Simulation summary

| Crystal | Space group | Method | Range-separation parameter μ [Å⁻¹] |
|---|---|---|---|
| Cs2ZnGe4S10 | I-4 | a fit to the RPA's screening (on r2SCAN's bands) | 1.15 |